DFT results

With DFT-r2SCAN, we obtain for YPtSi (space group I41md) a plasma frequency of 4.37 eV, a rms Fermi velocity of 5.34 ×10⁵ m/s, a resistivity times mean free path of 14.0 ×10⁻¹⁶ Ω m², a lowest plasma frequency of 3.99 eV, a highest plasma frequency of 4.55 eV and a resistivity times mean free path along best axis of 12.5 ×10⁻¹⁶ Ω m².

Calculations on Lu2Mo3Si4 (space group Pnma) with DFT-r2SCAN yield a plasma frequency of 0.85 eV, a rms Fermi velocity of 1.43 ×10⁵ m/s, a resistivity times mean free path of 107 ×10⁻¹⁶ Ω m², a lowest plasma frequency of 0.74 eV, a highest plasma frequency of 0.93 eV and a resistivity times mean free path along best axis of 85.3 ×10⁻¹⁶ Ω m².

With DFT-r2SCAN, we obtain for Y3Au4In7 (space group C2/m) a plasma frequency of 3.69 eV, a rms Fermi velocity of 6.16 ×10⁵ m/s, a resistivity times mean free path of 23.4 ×10⁻¹⁶ Ω m², a lowest plasma frequency of 2.70 eV, a highest plasma frequency of 4.67 eV and a resistivity times mean free path along best axis of 15.0 ×10⁻¹⁶ Ω m².

With r2SCAN+rVV10, we obtain for YSb3 (space group Pmm2) a plasma frequency of 1.86 eV, a rms Fermi velocity of 9.43 ×10⁵ m/s, a resistivity times mean free path of 155 ×10⁻¹⁶ Ω m², a lowest plasma frequency of 0.66 eV, a highest plasma frequency of 3.04 eV and a resistivity times mean free path along best axis of 66.0 ×10⁻¹⁶ Ω m².

With DFT-r2SCAN, we obtain for Cu4Au3Al4 (space group I4/mmm) a plasma frequency of 6.62 eV, a rms Fermi velocity of 10.5 ×10⁵ m/s, a resistivity times mean free path of 12.8 ×10⁻¹⁶ Ω m², a lowest plasma frequency of 4.25 eV, a highest plasma frequency of 7.53 eV and a resistivity times mean free path along best axis of 10.2 ×10⁻¹⁶ Ω m².

Calculations on Ca5PdPt4 (space group P4/mmm) with DFT-r2SCAN yield a plasma frequency of 3.55 eV, a rms Fermi velocity of 7.15 ×10⁵ m/s, a resistivity times mean free path of 30.3 ×10⁻¹⁶ Ω m², a lowest plasma frequency of 3.30 eV, a highest plasma frequency of 4.00 eV and a resistivity times mean free path along best axis of 27.2 ×10⁻¹⁶ Ω m².

With DFT-r2SCAN, we obtain for Zr4Rh3Ge (space group Pm) a plasma frequency of 2.05 eV, a rms Fermi velocity of 2.39 ×10⁵ m/s, a resistivity times mean free path of 29.6 ×10⁻¹⁶ Ω m², a lowest plasma frequency of 1.81 eV, a highest plasma frequency of 2.38 eV and a resistivity times mean free path along best axis of 22.9 ×10⁻¹⁶ Ω m².

Calculations on AgPtAuO4 (space group Imma) with DFT-r2SCAN yield a plasma frequency of 0.51 eV, a rms Fermi velocity of 0.79 ×10⁵ m/s, a resistivity times mean free path of 167 ×10⁻¹⁶ Ω m², a lowest plasma frequency of 0.19 eV, a highest plasma frequency of 0.69 eV and a resistivity times mean free path along best axis of 95.2 ×10⁻¹⁶ Ω m².